Calculated properties

crystal & space group & case & theory & remark & result \\
\hline
MoRu$_3$Si$_4$ & No. 146 & - & HSE06 hybrid DFT & - & V/N 13.1 Å³ per atom \\
delta-WN & - & +1.8% shear strain between [1-100] and [11-20] & r2SCAN meta-GGA & without LO-TO splitting & highest-frequency Γ mode without LO–TO splitting 476 1/cm \\
ZnGaAlS$_2$O$_2$ & No. 5 & -2% biaxial strain in the (001) plane & DFT (PBEsol) & - & energy relative to the unstrained structure 7.086 meV atom⁻¹; average in-plane stress (tensile positive) -3.564 GPa \\
Ca2BiBr & R-3m & +2% uniaxial strain along [0001], other dimensions held & r2SCAN meta-GGA & - & softest optical mode frequency at q = 0 (negative if unstable) 32.17 1/cm \\